Calculated properties

disilicon dinitride oxide (Si₂N₂O) in Cmc2₁, No. 36, +1% strain applied along the [001] axis | PBEsol | lowest zone-center optical phonon frequency (negative if imaginary) 168.4 cm⁻¹ | relative permittivity εr (electronic contribution, averaged over directions) 3.389 | directionally averaged long-wavelength refractive index 1.841 [experiment: unstrained Si2N2O (sinoite, Cmc21): refractive index = 1.74 (at 589 nm, least principal value)]